First-principles data

splitting of surface-bound RhO into adsorbed rhodium and oxygen atoms on Rh(100) by RPBE//rev-vdW-DF2 => Ea from the adsorbed reactant 0.26 eV
bond-breaking step (CH₃)₃CNH₂* → CH₃C(CH₂)(CH₃)NH₂* + hydrogen adatom on iridium (111) with a preadsorbed NH density of 7.8 nm⁻², A = 1.03 nm² by RPBE//rev-vdW-DF2 (remark: the layer has a lower arrangement that the search missed; the barrier may be too high, as the path starts above the reactants' lowest state; the layer rearranges into a higher form than its reference, and a lower one may exist) => Ea from the adsorbed reactant 2.32 eV, transition-state energy referenced to the vapour-phase reactant 2.38 eV
dissociation of adsorbed CH₃OH to adsorbed CH₂OH and H on Ru(10-15) with 1.8 preadsorbed acetylacetonate ligands per nm², 1.69 nm² cell, acac: acetylacetonate by r²SCAN+rVV10//rev-vdW-DF2 (remark: the same calculation in rev-vdW-DF2 missed its lab check on clean surfaces' barriers) => Ea from the adsorbed reactant 0.89 eV, reverse activation barrier from the separately adsorbed products 1.03 eV